DFT results

## an O vacancy with added N near the interface of amorphous Al2O3 on ZnO(11-20), 0.5 Å into the amorphous Al2O3 from interface 1
DFT-r2SCAN results
remark: one site in one model; a lower structure may be missing; includes a wider rearrangement of the stack; not checked against measurements
binding energy (positive if bound) relative to a free N atom (charge +2 before and after): 1.70 eV
binding energy (positive if bound) relative to a free N atom (Fermi level at the VBM of ZnO): 1.70 eV
binding energy (positive if bound) relative to a free N atom (Fermi level at mid-gap of ZnO): 2.30 eV

## reaction Si3H8* → SiH3SiH2* + SiH3* on Ni/Si-terminated NiSi(111) precovered with 1.9 Me-amd per nm², 1.54 nm² cell, Me-amd: N,N'-dimethylacetamidinate
harmonic transition-state theory on rev-vdW-DF2 results
remark: this method missed its lab check on clean surfaces' barriers; the layer rearranges into a higher form than its reference, and a lower one may exist; the search may have missed a lower arrangement of the layer; the barrier may be far too high, as the top wasn't joined to the reactant; no saddle, as the path falls straight to the products
log10 of the backward rate constant in s⁻¹ (300 °C, per site at unit coverages): -3.4
log10 of the reaction probability per collision from the gas (300 °C, if the layer doesn't block it): -5.5

## monoclinic hafnium oxide (No. 14), Ta–H defect pair (Ta_Hf–H_i), in its lowest form at each charge
DFT-HSE06 results
remark: the supercell may bias an open shell's anisotropy; not checked against measurements
lowest principal value of the elastic dipole (positive if it expands the crystal) (charge -1, Fermi level at the valence band top): -5.1 eV
middle principal value of the elastic dipole (positive if it expands the crystal) (charge -1, Fermi level at the valence band top): 1.9 eV
highest principal value of the elastic dipole (positive if it expands the crystal) (charge -1, Fermi level at the valence band top): 5.5 eV

## rutile germanium dioxide, Si–vacancy defect pair (Si_Ge–V_O), charge +1, spin 1/2, about C2v symmetry, nucleus: Ge with 6 O at 1.88 to 1.93 Å, 3.41 Å from the atom with the most spin
r2SCAN on HSE06 geometries results
remark: this charge is never the stable one
quadrupole coupling eQVzz/h of ⁷³Ge: 16.2 MHz
net spin on the atom (in its Voronoi cell): 0.021 electrons

## wurtzite zinc oxide (No. 186), Ag–Mg defect pair (Ag_Zn–Mg_Zn), charge 0, spin 1/2, about C1 symmetry, nucleus: Ag with 4 O at 2.08 to 2.29 Å, part of the defect and with the most spin
DFT-HSE06 results
net spin on the atom (in its Voronoi cell): 0.449 electrons
net s spin on the atom (in its PAW sphere): -0.001 electrons
net p spin on the atom (in its PAW sphere): 0.003 electrons
net d spin on the atom (in its PAW sphere): 0.432 electrons

## a-SiO2 capped with 2.1 trimethylsiloxy and 2.1 OH groups per nm², surface C atom (bonded to 3 H, and to O of the adsorbate; 1.0 Å below the adsorbate-free surface's top heavy atom) beside reacted O2 (turned into CH3O2 (with CH3 from the slab, on Si)), coverage 0.69 per nm²
r2SCAN+rVV10 results
remark: one small patch, and a learned potential made the glass; the surface is metastable, as it has a lower form; other products may be lower
bond length C-H: 1.09 Å
bond length C-O (to the adsorbate): 1.41 Å

## rutile tin dioxide (No. 136), Ga–Nb defect pair (Ga_Sn–Nb_Sn), charge +1, spin 1/2, about Cs symmetry, nucleus: Sn with 6 O at 2.05 to 2.09 Å, 4.85 Å from the atom with the most spin, mean of 2 alike
DFT-HSE06 results
remark: the isotropic part lacks core polarization
principal ¹¹⁹Sn hyperfine value (smallest in size): 11.3 MHz
principal ¹¹⁹Sn hyperfine value (middle in size): 13.2 MHz
principal ¹¹⁹Sn hyperfine value (largest in size): 13.3 MHz

## Ta2N (P-31m), interstitial Cl, another low site, Cl next to 6 Ta and 1 N, host N displaced off the lattice sites, 2.06 Å from the nearest ideal Ta site
r2SCAN+rVV10 on rescaled r2SCAN geometries results
remark: not checked against measurements; the lowest interstitial has a host atom off its site, which may take a high barrier to reach
relative energy (above r2SCAN's most stable site, which has Cl next to 6 Ta and 1 N, host N displaced off the lattice sites; without zero-point energy): 0.07 eV

## bare (0001)-oriented ruthenium surface, surface Ru atom (bonded to 9 Ru, and to Ni of the adsorbate; level with the adsorbate-free surface's top heavy atom; one of 2 alike) beside intact adsorbed NiCp2, coverage 0.99 per nm²
r2SCAN ΔSCF on r2SCAN+rVV10 geometries results
remark: its lab check passed, but had no case like this; partly dissociated, with a bond stretched by over 18%
core-level Ru 3d5/2 binding energy (from the Fermi level, calibrated to one measured line): 279.69 eV
core-level Ru 3d5/2 binding-energy shift (relative to the substrate's own line): -0.30 eV
initial-state part of the Ru 3d5/2 shift (relative to the substrate's own line): -0.22 eV
final-state (screening) part of the Ru 3d5/2 shift (relative to the substrate's own line): -0.08 eV

## β-Si3N4 (P63/m), C on N's site next to a vacancy of N, on the N site with 3 Si neighbours at a mean 1.73 Å and the N site with 3 Si neighbours at a mean 1.74 Å, net spin 1 μB at charge +1 and 0 μB at charge 0, in a metastable form at charge +1
DFT-HSE06 results
remark: one charge is never the lowest (negative U); one vibration describes it poorly; such values missed their lab check
Huang Rhys factor (charge +1, from the geometry of charge 0): 28
effective phonon energy (charge +1, along the +1/0 configuration coordinate): 27 meV
Huang Rhys factor (charge 0, from the geometry of charge +1): 33
effective phonon energy (charge 0, along the +1/0 configuration coordinate): 26 meV
emission width at 0 K (electron capture at charge +1): 0.47 eV

## the reaction Mo((CH3)3CN)2(N(CH3)2)2* → Mo((CH3)3CN)2(N(CH3)2)* + N(CH3)2* on Mo(321) precovered with 5.4 CO per nm², 1.67 nm² cell
rev-vdW-DF2 results
remark: this method missed its lab check on clean surfaces' barriers; the barrier may be far too high, as the path may not begin at the reactant's lowest pose
activation barrier from the adsorbed reactant: 0.56 eV
energy of the transition state relative to the gas-phase reactant: -2.73 eV
energy of the transition state less that on the clean surface, both relative to the gas: 1.70 eV

## ZB gallium arsenide, Hg incorporated on the Ga sublattice, in its lowest form at each charge
DFT-HSE06 results
relaxation volume (charge -1, Fermi level at the valence band top): 9.6 Å³
relaxation volume (charge -1, Fermi level at the conduction band bottom): -9.2 Å³
slope of the formation energy with tensile biaxial strain in the (001) plane (charge -1, Fermi level at the valence band top): -49 meV/%
slope of the formation energy with tensile strain under uniaxial stress along [110] (charge -1, Fermi level at the valence band top): -24 meV/%

## otherwise H-covered Ge(001)-2×1, reaction SiH2Cl* + H* → SiH2* + HCl(g) (elimination from an adsorbed fragment; the group's Cl leaves with the other site's H) at the two atoms of one dimer (Ge-SiH2Cl and Ge-H), 2.56 nm² cell
transition-state theory on rev-vdW-DF2//r2SCAN+rVV10 results
remark: not checked against measurements; a lower path may exist
log10 of the rate constant of crossing the barrier in s⁻¹ (from the start of the path, 300 °C): -6.8
log10 of the rate constant of crossing the barrier in s⁻¹ (from the start of the path, 400 °C): -3.8
log10 of the rate constant of crossing the barrier in s⁻¹ (from the start of the path, 500 °C): -1.5

## pristine AlN(10-10), ordered monolayer of the phosphonic acid C7H9O3P (R-PO(OH)2 → RPO3H* + H*, R = benzyl, H* on a surface anion), 2.59 molecules per nm², 2 per cell
rev-vdW-DF2 results
remark: protons moved, so the layer isn't quite the equation's product
mean number of bonds to the surface: 2 per molecule
mean bond length from the molecule's O to the surface's Al: 1.78 Å

## wz-GaN:Zn,W with 6.25% Zn and 2.08% W as percentages of all cation sites, stress-free, one quasi-random Ga44Zn3WN48 cell, lowest unconstrained path found for polarization reversal in 48 formula units
DFT (LDA) results
remark: not checked against measurements
switching barrier: 110.9 meV per formula unit

## dissociation of adsorbed CHCHCHC into adsorbed CHCHC and CH on the (110) surface of tetragonal MoSi2, Mo/Si-terminated
r2SCAN+rVV10//rev-vdW-DF2 results
remark: not checked against measurements
reaction energy (each species adsorbed separately): -1.01 eV